Computed values

ZnInGaO$_{4}$ (R3m), P$_\text{O}$, ordered arrangement assumed, O-site local environment: 3 × Ga, 1 × Zn, charge q = +1, relaxed structure with off-center P
functional: r2SCAN
distance from P to O (the nearest O among the neighbors of P and of its starting site): 1.66 Å
stretching force constant between P and O (the nearest O among the neighbors of P and of its starting site): 19.3 eV/Å²
distance from P to Ga (the nearest Ga among the neighbors of P and of its starting site): 2.15 Å
stretching force constant between P and Ga (the nearest Ga among the neighbors of P and of its starting site): 16.2 eV/Å²
distance from P to Ga (the 2nd to 3rd nearest Ga among the neighbors of P and of its starting site): 2.29 Å
stretching force constant between P and Ga (the 2nd to 3rd nearest Ga among the neighbors of P and of its starting site): 9.7 eV/Å²